Computed values

| compound | symmetry | case | theory | remark | result |
|---|---|---|---|---|---|
| LuNiPb | P-62m | at the r2SCAN equilibrium geometry | r²SCAN + spin-orbit coupling | - | ballistic conductance per area (across the (0001) plane) 0.504 ×10¹⁵ S/m²; ballistic conductance per area (across the (10-10) plane) 0.162 ×10¹⁵ S/m²; ballistic conductance per area (across the (11-20) plane) 0.159 ×10¹⁵ S/m²; ballistic conductance per area (across the (10-11) plane) 0.443 ×10¹⁵ S/m² |
| vanadium aluminum carbide MAX phase | - | - | r²SCAN | not checked against measurements | ballistic conductance per area (across the (0001) plane) 0.331 ×10¹⁵ S/m²; ballistic conductance per area (across the (10-10) plane) 0.759 ×10¹⁵ S/m²; ballistic conductance per area (across the (11-20) plane) 0.758 ×10¹⁵ S/m²; ballistic conductance per area (across the (10-11) plane) 0.750 ×10¹⁵ S/m²; ballistic conductance per area (mean over all planes) 0.647 ×10¹⁵ S/m² |
| CaRu2As2 | I4/mmm | at the r2SCAN equilibrium geometry | LAK | - | ballistic conductance per area (across the (001) plane) 0.437 ×10¹⁵ S/m²; ballistic conductance per area (across the (100) plane) 0.327 ×10¹⁵ S/m²; ballistic conductance per area (across the (110) plane) 0.316 ×10¹⁵ S/m²; ballistic conductance per area (across the (101) plane) 0.343 ×10¹⁵ S/m²; ballistic conductance per area (across the (111) plane) 0.326 ×10¹⁵ S/m² |
| SrRh6As4 | P-6m2 | r2SCAN structure | r²SCAN | - | ballistic conductance per area (across the (0001) plane) 0.403 ×10¹⁵ S/m²; ballistic conductance per area (across the (10-10) plane) 0.386 ×10¹⁵ S/m²; ballistic conductance per area (across the (11-20) plane) 0.396 ×10¹⁵ S/m²; ballistic conductance per area (across the (10-11) plane) 0.395 ×10¹⁵ S/m² |
| Nb3B3C | Cmcm | r2SCAN structure, axes c < a < b | r²SCAN + spin-orbit coupling | - | ballistic conductance per area (across the (111) plane) 0.504 ×10¹⁵ S/m² |
| SrAl2H2 | P-3m1 | at the r2SCAN equilibrium geometry | HSE | its Fermi surface is small, so slight doping could change this greatly | ballistic conductance per area (across the (0001) plane) 0.0285 ×10¹⁵ S/m²; ballistic conductance per area (across the (10-10) plane) 0.0346 ×10¹⁵ S/m²; ballistic conductance per area (across the (11-20) plane) 0.0346 ×10¹⁵ S/m²; ballistic conductance per area (across the (10-11) plane) 0.0325 ×10¹⁵ S/m² |
| Pt5Ga3 | Cmmm | after r2SCAN structural relaxation, unit cell with c < a < b | r²SCAN | the lattice has imaginary phonons at 295 K in one or more functionals | ballistic conductance per area (across the (111) plane) 0.527 ×10¹⁵ S/m² |
| covellite CuS | P63/mmc | r2SCAN structure | LAK | - | ballistic conductance per area (across the (0001) plane) 0.146 ×10¹⁵ S/m²; ballistic conductance per area (across the (10-10) plane) 0.418 ×10¹⁵ S/m²; ballistic conductance per area (across the (11-20) plane) 0.423 ×10¹⁵ S/m²; ballistic conductance per area (across the (10-11) plane) 0.411 ×10¹⁵ S/m² |